| Formula | Space group | Case | Method | Remark | Result |
|---|---|---|---|---|---|
| Na7Cd2 | P-3m1 | (01-11) surface | r2SCAN+rVV10 | - | work function 2.61 eV |
| intermetallic Ca4Ni3In16 | Pmm2 | - | r2SCAN meta-GGA | - | net moment 0.00 μB per atom |
| rock-salt thorium mononitride | - | - | r2SCAN meta-GGA | - | contrast of the reflectance between polarisations at 532 nm 0 points |
| BeSiAsP | Cc | - | r2SCAN+rVV10 | - | density 3.36 g/cm³; energy above competing phases 3 meV/atom; cohesive energy 4.20 eV/atom |
| Pd2MnSn | Fm-3m | - | r2SCAN meta-GGA | - | bulk modulus 141 GPa |
| alpha-Zr | P63/mmc | - | r2SCAN meta-GGA | - | depth of absorption at 30.4 nm by TDDFT 9.2 nm; depth of absorption at 58.4 nm by TDDFT 66.0 nm; reflectance at 30.4 nm by TDDFT 2.86 %; reflectance at 58.4 nm by TDDFT 1.42 % |
| Sb2SiTe4 | R-3m | - | vdW-DF3-opt2 | - | net moment 0.00 μB per atom |
| barium titanium tantalum oxide (Ba6Ti7Ta9O42) | Cm | - | r2SCAN meta-GGA | - | density 6.81 g/cm³; energy above competing phases -2 meV/atom; cohesive energy 7.00 eV/atom; states at Fermi level 0.08 per eV per atom |
| niobium selenide (Nb3Se4) | P6_3/m | - | r2SCAN+D4 | - | energy of formation -1.04 eV per atom |
| ThMn2Co3 | P6/mmm | - | r2SCAN meta-GGA | - | energy of formation -0.07 eV per atom |
| CaMgBi | I4/mmm | - | r2SCAN+rVV10, with independent particles | - | film's extinction coefficient k at 193 nm 1.94; film's refractive index n at 193 nm 0.86; thickness for an optical density of 3 at 193 nm 59 nm |
| tin(IV) carbonate | Pa-3 | - | r2SCAN meta-GGA | - | bulk modulus 74 GPa |
| intermetallic ZrWMo | Imma | - | r2SCAN meta-GGA | - | energy of formation -0.13 eV per atom |
| Ag2ZnSiTe3S | Cm | - | r2SCANh | - | net moment 0.00 μB per atom |
| iron diboride | Pnma | - | r2SCAN+rVV10 | - | energy of formation -0.16 eV per atom |
| CaV3O6 | P21/c | - | r2SCAN+U | - | density 4.45 g/cm³; energy above competing phases 2 meV/atom |
| copper chromite | I4_1/amd | - | r2SCAN+U | - | shear modulus 83 GPa; Young's modulus 218 GPa |
| Cu5O2(AsO4)2 | P-1 | temperature: 300 | Boltzmann equation in r2SCAN+U | without scattering by spins | mean lattice thermal conductivity at 300 K by the Boltzmann equation in r2SCAN+U 2.43 W/(m K); lattice thermal conductivity in r2SCAN+U at 300 K in the worst direction 1.57 W/(m K); ratio of the lattice thermal conductivity in r2SCAN+U at 300 K in the best direction to that in the worst 2.34 |
| barium calcium vanadium oxide (BaCaV2O7) | Pnma | - | r2SCAN+U | - | share of the heat-carrying phonons' scattering that is by four-phonon collisions at 300 K by the Boltzmann equation in r2SCAN+U 22.6 % |
| magnesium cadmium selenide (MgCdSe2) | I-42d | (102) slab | r2SCAN meta-GGA | - | surface energy 0.46 J/m² |
| MoOs2 | C2/m | - | r2SCAN meta-GGA | - | volume 14.6 Å³ per atom |
| platinum antimonide (Pt7Sb) | Fm-3m | - | isotropic Eliashberg theory in r2SCAN | - | superconducting temperature by isotropic Eliashberg theory 1.7 K |
| intermetallic ZrCu2Al5 | I4/mmm | - | r2SCAN, from the optical spectrum | - | plasma energy of the free electrons 5.17 eV |
| ScBC | P63/mmc | compare: mixture | LDA against the same mixture relaxed again | - | energy in LDA above the mixture of its competing phases -67 meV per atom |